Simulation summary

## CoAuGe$_{2}$ (space group R$\bar{3}$m)
r2SCAN results
interband part of Im ε(ω) at a photon energy of 3 eV: 21
interband part of Im ε(ω) at a photon energy of 5 eV: 11

## Sc$_{3}$Al$_{3}$C (space group Fd$\bar{3}$m)
r2SCAN results
interband part of Im ε(ω) at a photon energy of 3 eV: 17
interband part of Im ε(ω) at a photon energy of 5 eV: 8.7

## BaNbS3 (space group P63/mmc)
r2SCAN results
interband part of Im ε(ω) at a photon energy of 0.5 eV: 15
interband part of Im ε(ω) at a photon energy of 0.75 eV: 5.2
interband part of Im ε(ω) at a photon energy of 1 eV: 2.5
interband part of Im ε(ω) at a photon energy of 1.25 eV: 1.9
interband part of Im ε(ω) at a photon energy of 1.5 eV: 1.4
interband part of Im ε(ω) at a photon energy of 2 eV: 6.3

## MgCu$_{5}$Zn$_{7}$ (space group Imm2)
r2SCAN results
interband part of Im ε(ω) at a photon energy of 0.5 eV: 72
interband part of Im ε(ω) at a photon energy of 0.75 eV: 86
interband part of Im ε(ω) at a photon energy of 1 eV: 72
interband part of Im ε(ω) at a photon energy of 1.25 eV: 55
interband part of Im ε(ω) at a photon energy of 1.5 eV: 46
interband part of Im ε(ω) at a photon energy of 2 eV: 23